First-principles data

Zn$_{4}$Cu$_{11}$GeSe$_{16}$ (R3m, rhombohedral), (11$\bar{2}$0) surface by r²SCAN → work function φ 5.64 eV